crystal	space group	system	functional	remark	V/N [Å³ per atom]
CrCo5	P-62m	-	r²SCAN	doubtful	11.0
Li₂ZnTi₃O₈	P2₁3, #198	(001) plane strained biaxially by -0.8%	rigid-ion Morse (force field)	-	10.5
Y₄CoRhPd	P2/m, #10	-	r²SCAN	-	22.3
CuAl₈	I4/mmm, #139	(001) plane strained biaxially by -1%	HSEsol	-	15.3
C₂₀H₂₈F₂O₄	P2₁/c, #14	-	rVV10	doubtful	8.3
Bi3Sb2Te2	C2/m	-	PET-OMAD-S (machine-learned potential)	-	33.9
RbK3I4	Cmmm	-	vdW-DF3-opt1	-	43.5
PtGe₃Ni₂Si₃	Amm2, #38	P = 4 GPa	GGA-PBEsol	-	14.2